Formula & Symmetry & Functional & Phonon energy ħω below which 50% of the resistivity ρ(77 K) arises [meV] \\
\hline
LaZn$_{2}$ & Imma & r²SCAN & 8.5 \\
Sc$_{3}$As$_{2}$Te & I4/mmm & PBEsol+SOC & 16 \\
Nb$_{7}$P$_{4}$ & C2/m & PBEsol & 18 \\
CaZn & Cmcm & r²SCAN & 10 \\
Mg$_{3}$Ni$_{2}$Ga & Fd$\bar{3}$m & r²SCAN & 18 \\
NiPd$_{3}$Si$_{4}$ & P2$_{1}$/m & r²SCAN & 14 \\
fluorite-type ScH$_{2}$ & - & r²SCAN & 28 \\
Rh$_{5}$Ga$_{6}$ & Immm & r²SCAN & 13 \\
zeta-Fe2N-type V$_{2}$C & - & r²SCAN & 22 \\
YCd$_{3}$ & Fm$\bar{3}$m & r²SCAN & 7.2 \\
ZrNi$_{4}$P$_{2}$ & P4$_{2}$/mnm & r²SCAN & 18 \\
TaTe$_{3}$ & Cmcm & PBEsol+SOC & 11 \\
NdMg$_{12}$ & I4/mmm & r²SCAN & 13 \\
Ba4CaMg3 & Pmmm & r²SCAN & 6.4 \\
Y$_{4}$ZnTe$_{3}$ & Cmmm & PBEsol+SOC & 11 \\
Zr$_{10}$Ga$_{6}$C & P$\bar{3}$1m & r²SCAN & 12 \\
Zr$_{4}$C$_{3}$ & C2/m & r²SCAN & 22 \\
Y2ScRuGa3Ge2 & Amm2 & r²SCAN & 16 \\
TaRu$_{3}$ & P$\bar{6}$m2 & PBEsol+SOC & 16 \\
Ti$_{3}$GeO & Cmcm & r²SCAN & 19 \\
Rb2Hg7 & P-3m1 & PBEsol+SOC & 3.5 \\
Mo$_{2}$C & Pnnm & r²SCAN & 19 \\
Li$_{2}$AgPb & F$\bar{4}$3m & PBEsol+SOC & 5.0 \\
ZrZn2Ge2 & Cmcm & r²SCAN & 14 \\